{"formula": "germanium", "case": "interstitial C, at the measured lattice, charge +1, spin 1/2, about C2v symmetry, nucleus: Ge with 4 Ge at 2.43 to 2.45 Å, 3.44 Å from the atom with the most spin, mean of 4 alike", "xc": "r2SCAN on HSE06 geometries", "remark": "the isotropic part lacks core polarization", "isotropic hyperfine coupling A_iso of the ⁷³Ge nucleus [MHz]": -12.6, "⁷³Ge axial hyperfine parameter b (defined by A∥ = a + 2b) [MHz]": -1.68}
{"formula": "monoclinic hafnia", "sg": "P2₁/c, #14", "case": "Zr–W defect pair (Zr_Hf–W_Hf), charge +1, spin 1/2, about C1 symmetry, nucleus: Zr with 7 O at 2.04 to 2.29 Å, part of the defect, 3.45 Å from the atom with the most spin", "xc": "hybrid DFT (HSE06)", "local spin population from Voronoi analysis [electrons]": 0.001, "d contribution to the site's PAW-sphere spin magnetisation [electrons]": 0.001}